Computed values

At the DFT (PBEsol) level, MnFe3Pt4Ni8 [Pmm2] shows a formation energy per atom of -0.14 eV atom⁻¹. At the HSE06 hybrid DFT level, tetragonal intermetallic RuPt₄Pd [P4/mmm, no. 123] (remark: doubtful: it includes the strain energy of another functional's geometry) shows a formation energy per atom of -0.03 eV atom⁻¹. According to HSE06 hybrid DFT, orthorhombic palladium boride (Pd₂B) [Pnnm, no. 58] (remark: doubtful: it includes the strain energy of another functional's geometry) has a formation energy per atom of -0.40 eV atom⁻¹. At the HSE06 hybrid DFT level, monoclinic C₂HfN₃Ti₄ [C2/m, no. 12] (remark: doubtful: it includes the strain energy of another functional's geometry) shows a formation energy per atom of -1.53 eV atom⁻¹. At the PBEsol+D3(BJ) level, triclinic Al₂Ga₂SeTe₅ [P1, no. 1] (remark: doubtful: it includes the strain energy of another functional's geometry) shows a formation energy per atom of -0.31 eV atom⁻¹. At the PET-OMat-S+D3(BJ) (machine-learned potential) level, monoclinic Hg₂SeTe₂Zn [Cm, no. 8] shows a formation energy per atom of -0.22 eV atom⁻¹. At the r2SCAN meta-GGA level, tetragonal As₄BeGe₂Zn [I4̄2m, no. 121] shows a formation energy per atom of -0.23 eV atom⁻¹. In experiments on MgO4Se (phase not stated), the formation enthalpy is -968.51 kJ/mol (298 K). At the r2SCAN meta-GGA level, tetragonal MgO₄Se [I4̄, no. 82] shows a formation energy per atom of -1.49 eV atom⁻¹. At the DFT (PBEsol) level, orthorhombic AlAs₅BGa₃ [Imm2, no. 44] shows a formation energy per atom of -0.16 eV atom⁻¹. At the PBEsol+D3(BJ) level, orthorhombic Al₃CuGe₂InMg₂ [Amm2, no. 38] shows a formation energy per atom of -0.12 eV atom⁻¹. At the r2SCAN meta-GGA level, monoclinic scandium hafnium titanium nitride (Sc₆Hf₃TiN₈) [Cm, no. 8] shows a formation energy per atom of -1.87 eV atom⁻¹. At the DFT (PBEsol) level, orthorhombic intermetallic RuCo₂Ni₃Al₆ [Pmm2, no. 25] shows a formation energy per atom of -0.65 eV atom⁻¹. At the SevenNet-0 (machine-learned potential) level, hexagonal OSrTeZn [P6₃mc, no. 186] shows a formation energy per atom of -1.65 eV atom⁻¹. At the PET-OMat-S (machine-learned potential) level, monoclinic strontium platinum phosphide (SrPt₄P₆) [C2/c, no. 15] shows a formation energy per atom of -0.83 eV atom⁻¹. At the BEEF-vdW level, tetragonal intermetallic Au₂Cu₂SnBi [I4mm, no. 107] (remark: doubtful: it includes the strain energy of another functional's geometry) shows a formation energy per atom of 0.01 eV atom⁻¹. According to r2SCAN+D3(BJ)-ATM, a sheet of rhombohedral zirconium sulfide (ZrS₂) [R3̄m, no. 166] (1L) has a formation energy per atom of -1.81 eV atom⁻¹.